Simulation summary

Within r2SCAN+U and HSE06, TiV3O8 (titanium vanadium oxide) (P1) is found to have an electronic permittivity of 5.33, an ionic permittivity of 13.2, a refractive index of 2.31, a birefringence of 0.233, a reflectance below the gap of 0.156 and an electronic polarisability of 19.6 Å³ per formula unit. gallium vanadate (GaVO4) (Pnc2) was studied in r2SCAN, where its static permittivity equals 26.6.